Calculated properties

HSEsol gives the (10-10) surface of Ti3Ni3GeSi2 (space group P-62m) (15.8 Å film) a work function of 3.58 eV.
DFT (LDA) gives a (010) film of Ca2MnO4 (about 14 Å thick (on the ordered crystal's own axes)) a magnetic moment of 0.43 μB per atom.
DFT (r2SCAN) predicts that a (10-10) slab of Ga₂AgPd₂Sc (space group P-3m1) (slab thickness = 7.6 Å) has a surface energy of 1.40 J/m².
DFT-PBEsol predicts that a neutral Rb vacancy (4-fold site) in Rb3NiO2 (space group P41212) (24-atom cell, from the pure elements) has a formation energy of 0.33 eV.
AM05 predicts that a neutral Se vacancy in Sr4GeSeI2 (space group P2/m) (32-atom cell, from the pure elements) (remark: doubtful: it includes the strain energy of another functional's geometry) has a formation energy of 4.87 eV.
DFT (r2SCAN) predicts that a neutral La vacancy in La4PdNi (space group P4/mcc) (24-atom cell) has a density of states within about 0.4 eV of the Fermi level of 1.076 states/eV per atom.
hybrid DFT (HSE06) gives MoVF₆ (space group R-3) a largest spin moment on one atom of 2.002 μB.
DFT-PBEsol gives W₂Cr₂Nb (space group Cm) a calculated band gap of 0.00 eV.
r2SCAN+SOC predicts that AgRh₂Sc₃ (space group P4/mmm) has a density of states within about 0.4 eV of the Fermi level of 0.573 states/eV per atom.
r2SCAN+D3(BJ)-ATM predicts that the (001) surface of Pd4Au3 (space group Immm) (9.9 Å film) has a work function of 4.77 eV.
PBEsol+D3(BJ) predicts that CuBa (space group R-3m) (remark: doubtful: the average over energy may be far from the value at the Fermi level itself, and can even change the other way) has a density of states within about 0.4 eV of the Fermi level of 0.780 states/eV per atom.
r2SCAN+rVV10 gives the point defect Bi_{Si} in Sn₆SiO₈ (space group F-43m) (1 out of 4) (remark: doubtful) a net spin moment of the cell of 1 μB.
mBEEF predicts that the (10-10) surface of Hf3RhPd2Al3 (space group P-62m) (12.4 Å film) (remark: doubtful: it includes the strain energy of another functional's geometry) has a surface energy of 2.00 J/m².
DFT (r2SCAN) predicts that Ga₂InAs₃ (space group P31m) has a lattice constant a of 7.100 Å and a lattice constant c of 6.753 Å.
r2SCAN+SOC gives CuRbCs₄Sb₂ (space group R-3m) a hole mass (harmonic mean over directions) of 1.089 m_e.
DFT-PBEsol predicts that a (100) slab of PtCoW₂ (space group I4/mmm) (slab thickness = 5.6 Å) has a work function of 4.66 eV.
MACE-MPA-0+D3(BJ) (machine-learned potential) predicts that a (010) slab of Cd₃Mg₂S₂Se₃ (space group Cm) (slab thickness = 8.4 Å) has a surface energy of 0.54 J/m².
PET-OMat-S (machine-learned potential) predicts that a (11-20) slab of Al₃NiCo₂ (space group P3m1) (slab thickness = 5.4 Å) has a surface energy of 1.55 J/m².
PET-OMat-S (machine-learned potential) predicts that the point defect V_{Zr}× in Zr₂CuSb₃ (space group P-4m2) (relative to the pure elements, supercell of 24 atoms) has a formation energy of 2.89 eV.
DFT (r2SCAN) predicts that a neutral Pb vacancy in Cs2MgPb (space group Cmcm) (32-atom cell, from the pure elements) has a formation energy of 2.10 eV.
DFT (r2SCAN) predicts that Hf2Ni2AlSb (space group I-42d) has an elastic constant C44 of 82.97 GPa, a Poisson's ratio (Hill average) of 0.240, a longitudinal speed of sound in a polycrystal of 5.148 km/s, a transverse speed of sound in a polycrystal of 3.010 km/s and an elastic Debye temperature of 380.2 K.
hybrid DFT (HSE06) gives the (001) surface of Sn3AsTe2 (space group C2/m) (19.7 Å film) a work function of 4.73 eV.
hybrid DFT (HSE06) predicts that a (010) slab of Hg₂Cd₃STe₄ (space group P1) (slab thickness = 9.0 Å) has an electron affinity of 3.90 eV.
hybrid DFT (HSE06) gives AlBPSb (space group P3m1) a lattice constant a of 3.754 Å, a lattice constant c of 6.336 Å, a density of 4.092 g/cm³, a mean distance to the nearest neighbour of 2.156 Å and a mean distance from Al to its 4 nearest neighbours of 2.423 Å.